the product complex of the gas-phase ligand exchange ScCl3 + AlI3 → ScCl2I + AlClI2, singlet / r2SCAN-D4//ωB97X-D3(BJ) (remark: not checked against measurements) / ΔH(298 K) relative to separated reactants: -154.5 kJ mol⁻¹
the product complex of the gas-phase protolysis Rh(CH2CHCH2)3 + HI → Rh(CH2CHCH2)2I + CH3CHCH2, singlet / ωB97M-V//ωB97X-D3(BJ) (remark: not checked against measurements) / ΔH(298 K) relative to separated reactants: -133.4 kJ mol⁻¹
reaction intermediate of BBr3 + BH3 → BHBr2 + BH2Br (ligand exchange, gas phase), singlet, with both the reactant and the product bonds / ωB97M-V//ωB97X-D3(BJ) (remark: not checked against measurements) / ΔH(298 K) relative to separated reactants: -50.7 kJ mol⁻¹
the reactant complex of the gas-phase oxidative addition Ru(dmbd)(CO)2 + CH3CH2I → Ru(C2H5)(dmbd)I(CO)2, singlet; dmbd: 2,3-dimethylbutadiene / r2SCAN-D4//ωB97X-D3(BJ) (remark: not checked against measurements) / ΔH(298 K) relative to separated reactants: -84.8 kJ mol⁻¹
post-reaction complex of the abstraction MoO2Cl2 + CH3 → MoO2Cl + CH3Cl in the gas phase, spin doublet / r2SCAN-D4//ωB97X-D3(BJ) (remark: not checked against measurements) / ΔH(298 K) relative to separated reactants: 34.9 kJ mol⁻¹
reactant complex of the gas-phase ligand exchange Ru(dmpd)2 + Al(CH3)3 → Ru(dmpd)(CH3) + Al(dmpd)(CH3)2, singlet; dmpd: 2,4-dimethylpentadienyl / r2SCAN-D4//ωB97X-D3(BJ) (remark: not checked against measurements) / ΔH(298 K) relative to separated reactants: -32.5 kJ mol⁻¹
the product complex of the gas-phase protolysis Rh(Me-amd)(CO)2 + CH3OH → Rh(CH3O)(CO)2 + HMe-amd, singlet; HMe-amd: N,N'-dimethylacetamidine, Me-amd: N,N'-dimethylacetamidinate / r2SCAN-D4//ωB97X-D3(BJ) (remark: not checked against measurements) / ΔH(298 K) relative to separated reactants: -52.2 kJ mol⁻¹
reactant-side complex (gas-phase protolysis, NiCl2 + N2H4 → Ni(NH2NH)Cl + HCl), triplet electronic state / PW6B95-D3(BJ)//ωB97X-D3(BJ) (remark: not checked against measurements) / ΔH(298 K) relative to separated reactants: -125.4 kJ mol⁻¹
reactant-side complex (gas-phase ligand exchange, SiHCl3 + Al(C2H5)3 → SiHCl2CH2CH3 + Al(C2H5)2Cl), singlet state / PBE0-D3(BJ)//ωB97X-D3(BJ) (remark: not checked against measurements) / ΔH(298 K) relative to separated reactants: -24.1 kJ mol⁻¹
entrance-channel complex for gas-phase MoOF4 + Si(OH)(CH3)(OSiH3)2 → MoO(OSi(CH3)(OSiH3)2)F3 + HF, singlet; second reactant: a molecular model of a silanol beside a methyl; surface modeled: a low-k organosilicate / PW6B95-D3(BJ)//ωB97X-D3(BJ) (remark: not checked against measurements) / ΔH(298 K) relative to separated reactants: -77.3 kJ mol⁻¹
AlCl3···H pre-reaction complex for gas-phase abstraction leading to AlCl2 + HCl, spin doublet / PW6B95-D3(BJ)//ωB97X-D3(BJ) (remark: not checked against measurements) / ΔH(298 K) relative to separated reactants: -15.0 kJ mol⁻¹
reactant-side complex (gas-phase ligand exchange, WOCl4 + AlH3 → WH(O)Cl3 + AlH2Cl), singlet state / ωB97M-V//ωB97X-D3(BJ) (remark: not checked against measurements) / ΔH(298 K) relative to separated reactants: -87.7 kJ mol⁻¹
intermediate local minimum on the gas-phase silylation path from RhCl(CO)2 + SiH2Cl2 to Rh(SiHCl2)(CO)2 + HCl, singlet, with only the breaking Rh–Cl and forming Rh–Si bonds present among the reacting bonds / PBE0-D3(BJ)//ωB97X-D3(BJ) (remark: not checked against measurements) / ΔH(298 K) relative to separated reactants: -89.7 kJ mol⁻¹
the reactant complex of the gas-phase reaction Al(CH3)3 + Si(NH2)4 → Al(CH3)2(NH2) + Si(CH3)(NH2)3, singlet; second reactant: a molecular model of an amino group; surface modeled: silicon nitride / PBE0-D3(BJ)//ωB97X-D3(BJ) (remark: not checked against measurements) / ΔH(298 K) relative to separated reactants: -108.2 kJ mol⁻¹
reactant-side complex (gas-phase ligand exchange, NbCl5 + Al(C2H5)3 → Nb(C2H5)Cl4 + Al(C2H5)2Cl), singlet state / r2SCAN-D4//ωB97X-D3(BJ) (remark: not checked against measurements) / ΔH(298 K) relative to separated reactants: -34.9 kJ mol⁻¹
the reactant complex of the gas-phase ligand exchange MoF6 + Al(CH3)2Cl → MoClF5 + Al(CH3)2F, singlet / r2SCAN-D4//ωB97X-D3(BJ) (remark: not checked against measurements) / ΔH(298 K) relative to separated reactants: -29.7 kJ mol⁻¹